{"formula": "bare monoclinic-phase HfO2 (-111) substrate", "case": "surface Hf atom (bonded to 6 O, and to Cl of the adsorbate; 1.3 Å below the adsorbate-free surface's top heavy atom; one of 4 alike) beside the adsorbed product of the step ZrCl4 → ZrCl3* + Cl*, coverage 0.76 per nm²", "xc": "HSE06 ΔSCF on r2SCAN+rVV10 geometries", "remark": "its lab check passed, but had no case like this; its calibration, in a metal, may not carry over; the product may have lower forms; less sure for a transition metal in a compound", "BE(Hf 4f7/2) relative to E_vac of the surface prior to adsorption (single-line experimental calibration) [eV]": 21.72}
{"formula": "α-cristobalite SiO2(101) surface with 4.9 single silanol groups per nm²", "case": "band of the symmetric N-C stretch of CH3 bonded to N (mixed with the torsion of OH bonded to Si; Si-O stretch of OH bonded to Si; the lower in wavenumber of 2 such; one mode per cell) at the reacting site after the step O-H* + SiMe2(NMe2)2 → O-SiMe(NMe2)2* + CH4, 1.6 nm² cell", "xc": "rev-vdW-DF2", "remark": "not checked against measurements; the product may have lower forms", "integrated IR absorption intensity per cell, polarised along the surface normal [km/mol]": 38}